First-principles data

DFT-LDA gives a neutral Ge vacancy in Mg2GeSiO6 (R3) (40-atom cell) a total magnetic moment per cell of 4 μB and a highest spin moment of any atom of 0.594 μB.
DFT (PBEsol) gives substitutional Cd on the Cu site (Cd_Cu) in lithium copper bromide (LiCuBr₂) (#31) (12.5% Cd doping) (remark: doubtful) a total magnetic moment per cell of 0.926 μB.